When the As(B) defect in c-BN (defect charge +1, spin magnetic moment 1 μB) is calculated with DFT-PBEsol (remark: from a small supercell, whose images affect the defect strongly), the d_As–N (3 nearest N) is 1.78 angstrom, the harmonic arsenic–nitrogen stretch constant for the 3 closest nitrogen atoms is 20.0 eV/Å², the distance between As and its 4th closest N neighbour is 1.83 angstrom and the spring constant along the line from arsenic to the 4th closest nitrogen atom is 15.0 eV/Å².